Crystal & Space group & Method & ε_1 at 633 nm & Imaginary part of the dielectric function at 633 nm \\
\hline
LaMg6Sr5 & Immm & r²SCAN & -6.2 & 12 \\